Simulation summary

- SnPbSi2O8 (Pmmm): HSE06@PBE calculated Eg 1.80 eV
- HfV3 (P4/mmm): TPSS calculated Eg 0.00 eV
- PdNi3Ge2Si2 (Pm), at 10 GPa: GGA-PBE calculated Eg 0.00 eV
- PtNi3Al4 (Pm), +1% uniaxial strain along [010]: GGA-PBEsol calculated Eg 0.00 eV